According to HSE06 on r2SCAN geometries, an O atom (bonded to 1 In and 3 Zn; to 1 In, 1 Ga and 2 Zn without the defect; 2.66 Å from the defect) at interstitial H (charge -1; as H on metal; nearest metals Ga at 1.6 Å, Zn at 2.5 Å, Zn at 2.8 Å, Ga at 3.1 Å and Ga at 3.2 Å) in non-crystalline InGaZnO4 formed by cooling at 270 kelvin per picosecond (remark: such values missed their lab check; a learned potential made the glass; usually not the lowest form at this charge) has a ¹⁷O quadrupolar coupling constant C_Q of 1.83 MHz.